isolated slab with 6 metal-atom layers built from bulk ferroelectric Pca21 ZrO₂ in the (010) orientation, gadolinium substituted for zirconium in the second cation layer, 2 Gd and 1 oxygen vacancy per 54 Å² (2×1) cell, bare surfaces, polar axis along c
functional: PBEsol on r²SCAN+rVV10 geometries
remark: not checked against measurements; the doped film is only metastable
energy of solution of bixbyite Gd₂O₃ with formation of monoclinic ZrO₂: -0.014 eV per Gd
change in E_vac(dopant side) − E_vac(far side) due to doping: 0.26 eV